First-principles data

## the aqueous cleavage of the Sn-O bond of Sn(OH)2F-OSn(OH)3 (a cluster model of SnO2) by OH⁻, 3 further explicit waters, etchant at 1 mol/L, hydrolysis
ωB97M-V/SMD//B3LYP-D4 results
remark: this method missed its lab check; the metal has fewer neighbors than in many solids, so may react far more easily than its film; the metal may hold too few waters; ωB97M-V's barriers on metals are below measured ones; forms with a further bridge, which can be much lower, were left out
continuum solvation contribution to ΔG‡ at 25 °C: 8.4 kJ mol⁻¹
zero-point correction to the Gibbs free energy barrier at 25 °C: -0.1 kJ mol⁻¹
thermal enthalpy contribution to the Gibbs free energy of activation at 25 °C: -2.1 kJ mol⁻¹
−TΔS contribution to ΔG‡ at 25 °C: 3.8 kJ mol⁻¹